SG4 gives the Mo2 Nb1 Ta3 (110) surface (#123) (film thickness 4.5 Å) (remark: doubtful: it includes the strain energy of another functional's geometry) a surface formation energy of 2.88 J m-2.
HSEsol gives the Pb4 Sn1 Te5 (110) surface (#139) (film thickness 9.6 Å) (remark: doubtful: it includes the strain energy of another functional's geometry) a surface formation energy of 0.26 J m-2.
r2SCAN gives the (110) surface of HfZrCoNi (Amm2) (3.8 Å film) a surface formation energy of 2.03 J m-2.
HSEsol predicts that the Si1 Ti2 (10-10) surface (#194) (film thickness 15.2 Å) (remark: doubtful: it includes the strain energy of another functional's geometry) has a surface formation energy of 2.78 J m-2.
HSE06 predicts that the Au3 Cu1 Mg4 (11-20) surface (#166) (film thickness 4.6 Å) (remark: doubtful: it includes the strain energy of another functional's geometry) has a surface formation energy of 0.89 J m-2.
HSE06 predicts that the In2 Pt1 (101) surface (#140) (film thickness 4.2 Å) (remark: doubtful: it includes the strain energy of another functional's geometry) has a surface formation energy of 0.79 J m-2.
optPBE-vdW gives the (10-11) surface of Ca4Ag2Ga (R-3m) (8.8 Å film) (remark: doubtful: it includes the strain energy of another functional's geometry) a surface formation energy of 0.69 J m-2.
LDA predicts that the Al1 B2 N2 P1 (100) surface (#119) (film thickness 4.5 Å) (remark: doubtful: it includes the strain energy of another functional's geometry) has a surface formation energy of 2.06 J m-2.
LDA predicts that the Ag8 Sb1 (100) surface (#139) (film thickness 13.0 Å) (remark: doubtful: it includes the strain energy of another functional's geometry) has a surface formation energy of 1.35 J m-2.
rev-vdW-DF2 gives the O1 Si1 Y1 (11-20) surface (#166) (film thickness 5.6 Å) (remark: doubtful: it includes the strain energy of another functional's geometry) a surface formation energy of 1.48 J m-2.
PBEsol gives the (100) surface of W5Ag3 (Immm) (8.3 Å film) a surface formation energy of 2.71 J m-2.
optB88-vdW predicts that the (311) surface of L12 Pt3Ag (Pm-3m) (5.9 Å film) (remark: doubtful: it includes the strain energy of another functional's geometry) has a surface formation energy of 1.95 J m-2.